Simulation summary

Q: What does DFT (r2SCAN) give for VTaO₅ [P2/m, #10] (remark: doubtful: it includes the strain energy of another functional's geometry)?
A: The formation enthalpy is -2.7 eV/atom.

Task: estimate the PBE+D3(BJ) result for a sheet of LiCuHf2Se5 [Cmcm] (1 layer).
Answer: formation enthalpy -1.0 eV/atom

Q: What does PET-OMAD-S+D3(BJ) (machine-learned potential) give for a sheet of InGaSSe [R3m] (1 layer)?
A: The formation enthalpy is -0.5 eV/atom.

Task: estimate the DFT (PBE) result for NiFe₅ [R3̄m, #166].
Answer: formation enthalpy 0.6 eV/atom

Q: What does DFT (PBEsol) give for ordered Sn₀.₂Ge₁.₂Si₁.₆Pb [Pm, #6] (remark: doubtful: it includes the strain energy of another functional's geometry)?
A: The formation enthalpy is 0.3 eV/atom.

Task: estimate the r2SCAN+rVV10 result for LiInO [P4/mmm, #123] (remark: doubtful: it includes the strain energy of another functional's geometry).
Answer: formation enthalpy -1.3 eV/atom

Q: What does optB86b-vdW give for a sheet of Hf2TiSe6 [R-3] (1 layer) (remark: doubtful: it includes the strain energy of another functional's geometry)?
A: The formation enthalpy is -1.2 eV/atom.

Q: What does PW91 give for CaMg2Bi2 [P-3m1]?
A: The formation enthalpy is -0.6 eV/atom.

Q: What does optB88-vdW give for ordered InSe₀.₅S₀.₅ [R3m, #160] (remark: doubtful: it includes the strain energy of another functional's geometry)?
A: The formation enthalpy is -0.6 eV/atom.

Q: What does DFT (PBE) give for Ga₄Al₃ScS₁₂ [R3, #146]?
A: The formation enthalpy is -0.8 eV/atom.

Task: estimate the DFT (PBE) result for Au₂NiPd [P4/mmm, #123].
Answer: formation enthalpy 0.0 eV/atom

Q: What does rev-vdW-DF2 give for an ultrathin sheet of GeTe₃S [Cm, #8] (1-layer-thick film)?
A: The formation enthalpy is 0.0 eV/atom.

Q: What does DFT (PBEsol) give for ordered Cs₀.₇₅Rb₀.₂₅BaI₃ [Pm, #6]?
A: The formation enthalpy is -1.9 eV/atom.

Q: What does optB86b-vdW give for BiSbSTe2 [R3m] (remark: doubtful: it includes the strain energy of another functional's geometry)?
A: The formation enthalpy is -0.2 eV/atom.

Task: estimate the SevenNet-l3i5 (machine-learned potential) result for an ultrathin sheet of CrBr₂Cl.
Answer: formation enthalpy -1.0 eV/atom

Q: What does MACE-MPA-0 (machine-learned potential) give for ordered Cd₀.₅Hg₀.₅Te₀.₈₇₅Se₀.₁₂₅ [P3m1, #156]?
A: The formation enthalpy is -0.4 eV/atom.